Computed values

InAlB2N4 in No. 156 by PET-OMat-S (machine-learned potential) => bulk modulus K 207 GPa
Au2CuIn in Pmmm by PET-OMat-S (machine-learned potential) (remark: without LO-TO splitting) => highest optical phonon frequency at Γ 147 cm^-1
In3AsSb2 in Imm2 by DFT-PBEsol => formation energy from the elements -0.11 eV/atom
CuFeSeTe in No. 25, (001)-plane biaxial strain: +0.8% by rev-vdW-DF2 => mean density of states in a window of roughly ±0.4 eV centred on E_F 0.413 states/eV per atom, maximum atom-resolved spin moment 2.857 μB, strain energy 0.449 meV per atom, ⟨σ_∥⟩ (tension positive) 0.542 GPa
ScTaO4 in No. 65, (001)-plane biaxial strain: -1.2% by DFT-PBE (remark: without LO-TO splitting) => highest optical phonon frequency at Γ 814 cm^-1
Ta4CoNi3Si4 in No. 6 by MACE-MPA-0 (machine-learned potential) => formation energy from the elements -0.71 eV/atom
NbMoS4 in No. 187, ε_[1-100] = -1%, uniaxial by DFT-PBEsol => mean density of states in a window of roughly ±0.2 eV centred on E_F 0.423 states/eV per atom
W3MoS5Se3 in No. 8 by PBE+D3(BJ) => calculated E_g (direct) 1.321 eV
InGaAl2O6 in R3 by MACE-MPA-0 (machine-learned potential) => bulk modulus K 195 GPa
ScInGaAlS6 in No. 146, (11-20)-plane biaxial strain: -1% by DFT-PBE => calculated E_g (direct) 1.756 eV
α-Si3N4, shear strain of +4.5% between the [1-100] and [0001] directions by DFT-PBE => strain energy 8.430 meV per atom, τ 5.614 GPa
tausonite (SrTiO3), ε_biax = +2% in the (110) plane, all other strains zero by rigid-ion Morse (force field) => strain energy 11.69 meV per atom, ⟨σ_∥⟩ (tension positive) 7.391 GPa
ZrN in No. 194, (10-10)-plane biaxial strain: +0.75% by DFT-PBE => min. optical phonon freq. at Γ (imag. as negative) 163.0 cm^-1
Li2LaCd in No. 225 by RPBE+D3 (remark: without LO-TO splitting) => highest optical phonon frequency at Γ 283 cm^-1
In4AsN3 in P-43m by DFT-PBEsol => V/N 18.2 A^3/atom
ScZnAlO4 in R3m, +1.5% biaxial strain in the (0001) plane by PET-OMat-S (machine-learned potential) => strain energy 4.296 meV per atom, ⟨σ_∥⟩ (tension positive) 4.028 GPa
GeSi5 in No. 51 by SevenNet-0 (machine-learned potential) => V/N 20.9 A^3/atom
WAl in No. 65, with the lattice vectors of NbAl by WC => mean density of states in a window of roughly ±0.2 eV centred on E_F 0.711 states/eV per atom, Fermi-surface average of v_F 6.047 10⁵ m/s
Cu3Zn5O8 in No. 38 by DFT (LDA) => calculated density 6.004 g/cm^3, average distance from each atom to its closest neighbor 1.923 Å, a 3.176 Å, length of lattice vector b 12.70 Å, unit cell dimension c 8.854 Å, Cu-site bond length averaged over the 4 nearest neighbours 1.925 Å
Pb2HfTiO6 in No. 225 by SevenNet-0 (machine-learned potential) => formation energy from the elements -2.45 eV/atom
CoZrF6 in No. 225, with the lattice vectors of CrZrF6 by DFT-PBE => average distance from each atom to its closest neighbor 2.048 Å, Co-site bond length averaged over the 6 nearest neighbours 2.082 Å
MgZn5Se3Te3 in No. 156, shear strain of +3.38% between the [11-20] and [0001] directions by LAK (remark: doubtful: the differences between the cells may be largely numerical noise or rounding) => effective mass of electrons 0.19 m₀
PdNi2Sn in No. 225 by RPBE => mean density of states in a window of roughly ±0.2 eV centred on E_F 0.650 states/eV per atom, Fermi-surface average of v_F 5.249 10⁵ m/s
MoReS2Te2 in No. 44, (010)-plane biaxial strain: +1% by DFT-r2SCAN => V/N 22.4 A^3/atom
Li4TaBiV2O12 in R3, +0.8% biaxial strain in the (0001) plane by DFT-PBEsol => perpendicular strain ε_⊥ along the (0001) normal -0.431 %
PtPd2GaAl2 in No. 65 by WC => calculated band gap 0.00 eV
coesite (SiO2), (001)-plane biaxial strain: -1.5% by Vashishta (force field) => min. optical phonon freq. at Γ (imag. as negative) 72.81 cm^-1
ilmenite-type MnSnO3 in No. 148, shear strain of +2.25% between the [11-20] and [0001] directions by DFT-r2SCAN (remark: not the ground state) => calculated band gap 0.44 eV
YTaO4 in Pmn21 by DFT-PBEsol (remark: without LO-TO splitting) => highest optical phonon frequency at Γ 953 cm^-1; vs experimental value: YTaO4 (M fergusonite (monoclinic)): highest zone-centre phonon = 825 cm⁻¹ (Raman-active modes only, Raman spectroscopy)
S in P3121 by GW (G0W0@PBE) => calculated band gap 4.32 eV; vs experimental value: S (Fddd): band gap = 2.6 eV (300 K)
Li3Hg in No. 225 by MS2 (remark: without LO-TO splitting) => highest optical phonon frequency at Γ 362 cm^-1
GaBNAs in No. 187 by PBE+D3(BJ) (remark: without LO-TO splitting) => highest optical phonon frequency at Γ 916 cm^-1